DFT results

cubic Nb3Pd (space group Pm-3n) by WC (remark: doubtful: it includes the strain energy of another functional's geometry) → formation energy per atom -0.15 eV per atom
MnGa2S2O2 (space group C2) by DFT (r2SCAN) (remark: not the ground state; doubtful: two programs disagree under PBEsol) → maximum site-projected spin moment 4.223 Bohr magnetons